Calculated properties

crystal, space group, method, remark, formation energy per atom [eV atom⁻¹]
CsKTaBr4I2, I-4m2, DFT (PBEsol), -, -1.32
CaY4Rh5, P4/mmm, SevenNet-0 (machine-learned potential), -, -0.78
B3NPAs, Cm, SG4, doubtful: it includes the strain energy of another functional's geometry, -0.10
Ti2GeN, R-3m, DFT (r2SCAN), -, -1.22
MoNi2Si3, R3m, DFT (r2SCAN), -, -0.23
Y3Ag3Si2Ge, P-62m, MS-B86bl, doubtful: it includes the strain energy of another functional's geometry, -0.67
NiCu2Al, P4/mmm, hybrid DFT (HSE06), -, -0.28
Sn3GeO4, P1, DFT (LDA), doubtful: it includes the strain energy of another functional's geometry, -1.43
Fr2ThI6, P-3m1, DFT (PBEsol), -, -1.59
TaNb3Pd8, Immm, DFT (PBEsol), doubtful: it relaxed to a cell whose proportions differ from the given one's by over 8%, -0.41
ZrTi6SnSi3, R3m, DFT (r2SCAN), -, -0.61
Cs2Se3, Cmc21, PET-OMAD-S+D3(BJ) (machine-learned potential), -, -0.88